DFT results

[DD-RSH-CAM] Si₂CN₄ (Aea2, No. 41), substitutional Zr impurity at the C site (remark: this charge state isn't settled): minimum Zr–N interatomic distance in charge state -4 = 1.90 angstrom, displacement of Zr from the lattice site in charge state -4 = 1.46 angstrom